At the WC level, Ba₂TeCl₂ (space group No. 164) shows a lowest optical phonon frequency at Γ (imaginary shown as negative) of 62.77 cm^-1.